C19H18OS (P-1, #2)
functional: r2SCAN+rVV10
formation energy from the elements: -0.07 eV atom⁻¹